r²SCAN predicts that Mg2InN (P63/mmc) has a √⟨v_F²⟩ of 7.75 10⁵ m/s, a plasma frequency ωp along a of 5.80 eV, a b-axis plasma frequency of 5.80 eV and a Drude plasma frequency for E ∥ c of 2.03 eV.

HSE06 predicts that AlSiO₂N (No. 29) has a calculated minimum direct energy gap of 4.63 eV.

PBEsol predicts that RuBe4Al (F-43m) has a magnetic moment per atom of 0.0 μB/atom.

r²SCAN predicts that calcium dioxide (No. 15) has a mean linear thermal expansion coefficient at room temperature within the full quasi-harmonic approximation (r2SCAN) of 14.1 ppm/K, a fraction of the positive contribution to thermal expansion canceled by modes with negative Grüneisen parameters at room temperature (r2SCAN) of 0.00 % and a r2SCAN mismatch in average coefficient of linear thermal expansion at room temperature against a target of 17 × 10⁻⁶/K of 3.8 ppm/K.

HSE06 gives HfPo₂O₆ (No. 71) a calculated minimum direct energy gap of 3.44 eV, a calculated band gap with SOC of 2.44 eV, a density of 10.32 g/cm³ and an energy above the lowest-energy combination of other phases of 109 meV/atom.

phonons alone in r2SCAN, at 300 K predicts that Zr3CuSi3As3 (P4/nmm) (spin-orbit: if heavy) has a ρph(300 K) from r2SCAN with any SOC correction of 22.18 μΩ·cm and an electron λ_mfp (300 K, r2SCAN, any SOC correction applied) of 12.1 nm.

PBEsol predicts that ScZr₆NbN₈ (No. 225) has an E_f of -1.9 eV/atom.

HSE06 predicts that CsYNi₄Hf₄Te₁₀ (No. 8) has a calculated band gap with SOC of 0.70 eV.